Simulation summary

HSE06 gives Ru2Al3 (space group I4/mmm) (+3.38% shear strain between [100] and [001]) a density of states within about 0.2 eV of the Fermi level of 0.183 states/eV per atom, an energy relative to the unstrained cell of 5.525 meV/atom and a shear stress of 4.045 GPa.

LDA gives CrSn4 (space group Im-3m, No. 229) a density of states within about 0.2 eV of the Fermi level of 0.599 states/eV per atom, a spin polarisation near the Fermi level of 33.41 % and a largest spin moment on one atom of 2.651 μB.

r2SCAN gives ScZr2Si (space group I-4m2) a density of states within about 0.2 eV of the Fermi level of 0.894 states/eV per atom, a mean Fermi velocity of 2.696 10⁵ m/s, a Drude plasma energy (mean over directions) of 3.199 eV, a Drude plasma energy (in the basal plane) of 3.573 eV, a Drude plasma energy (along c) of 2.272 eV and a resistivity times mean free path, ρλ (mean over directions) of 13.95 10⁻¹⁶ Ω m².

r2SCAN gives LiPdAl2 (space group Fm-3m, No. 225) a density of states within about 0.2 eV of the Fermi level of 0.216 states/eV per atom, a mean Fermi velocity of 11.12 10⁵ m/s, a Drude plasma energy (mean over directions) of 7.254 eV and a resistivity times mean free path, ρλ (mean over directions) of 10.85 10⁻¹⁶ Ω m².

optB88-vdW gives Al2C (space group P6_3/mmc, No. 194) a density of states within about 0.2 eV of the Fermi level of 0.052 states/eV per atom.

WC gives BaSrCu4 (space group P6/mmm) a density of states within about 0.2 eV of the Fermi level of 0.453 states/eV per atom.

WC gives BaMgRh2N2 (space group P4/mmm, No. 123) (lattice parameters set to CaMgRh2N2 values) a density of states within about 0.2 eV of the Fermi level of 0.691 states/eV per atom.

SCAN predicts that Zr2Se (space group P6_3/mmc, No. 194) has a density of states within about 0.2 eV of the Fermi level of 0.516 states/eV per atom.

BEEF-vdW gives Y2RuZn2 (space group I4/mmm) (on the lattice of Sc2RuZn2) a density of states within about 0.2 eV of the Fermi level of 0.404 states/eV per atom.

LDA predicts that HfV4 (space group C2/m, No. 12) (lattice parameters set to HfNb4 values) has a density of states within about 0.2 eV of the Fermi level of 1.850 states/eV per atom.

mBEEF predicts that Ti6HfAl (space group P-6m2, No. 187) ((0001) biaxial strain, ε = +0.5%) has a density of states within about 0.2 eV of the Fermi level of 0.824 states/eV per atom, an energy relative to the unstrained cell of -0.223 meV/atom and a mean in-plane stress, positive in tension of 0.573 GPa.

LDA gives Al2B3N4Sb (space group Imm2, No. 44) a density of states within about 0.2 eV of the Fermi level of 0.140 states/eV per atom.

r2SCAN gives La2PtAg (space group P4/mmm, No. 123) a density of states within about 0.2 eV of the Fermi level of 0.908 states/eV per atom, a mean Fermi velocity of 4.441 10⁵ m/s, a Drude plasma energy (mean over directions) of 5.157 eV, a Drude plasma energy (in the basal plane) of 5.264 eV, a Drude plasma energy (along c) of 4.935 eV and a resistivity times mean free path, ρλ (mean over directions) of 9.871 10⁻¹⁶ Ω m².

r2SCAN predicts that PdAu2 (space group C2/m, No. 12) has a density of states within about 0.2 eV of the Fermi level of 0.326 states/eV per atom.

vdW-DF3-opt1 predicts that In2AlAs3 (space group Cm) has a density of states within about 0.2 eV of the Fermi level of 0.401 states/eV per atom.

PBEsol predicts that YGaH6 (space group R-3m, No. 166) has a density of states within about 0.2 eV of the Fermi level of 0.118 states/eV per atom.

revTPSS predicts that V4Pd (space group I4/mmm, No. 139) has a density of states within about 0.2 eV of the Fermi level of 1.234 states/eV per atom.

PBEsol predicts that TaCoRh (space group C2/m, No. 12) ((001) biaxial strain, ε = -1.5%) has a density of states within about 0.2 eV of the Fermi level of 0.747 states/eV per atom, an energy relative to the unstrained cell of 8.888 meV/atom and a mean in-plane stress, positive in tension of -7.181 GPa.

PBEsol predicts that Mg3In (space group P6_3/mmc, No. 194) (lattice parameters set to Ti3In values) has a density of states within about 0.2 eV of the Fermi level of 0.399 states/eV per atom.

MVS gives TlInS (space group Cmcm) a density of states within about 0.2 eV of the Fermi level of 0.163 states/eV per atom.

r2SCAN+SOC predicts that NiAs-type niobium(II) sulfide (uniaxial [1-100] strain of -2%) has a density of states within about 0.2 eV of the Fermi level of 0.636 states/eV per atom, a mean Fermi velocity of 5.431 10⁵ m/s, an energy relative to the unstrained cell of 3.243 meV/atom and a uniaxial stress, positive in tension of -3.430 GPa.

r2SCAN gives SrNiAu2 (space group R3m, No. 160) a density of states within about 0.2 eV of the Fermi level of 0.515 states/eV per atom and a mean Fermi velocity of 5.419 10⁵ m/s.

optB86b-vdW+SOC predicts that VMn2 (space group C2/m, No. 12) (remark: doubtful) has a density of states within about 0.2 eV of the Fermi level of 1.403 states/eV per atom, a largest spin moment on one atom of 2.495 μB and a largest orbital moment on one atom, in size of 0.020 μB.

PBEsol+SOC gives TaCoCu4 (space group F-43m, No. 216) a density of states within about 0.2 eV of the Fermi level of 0.395 states/eV per atom.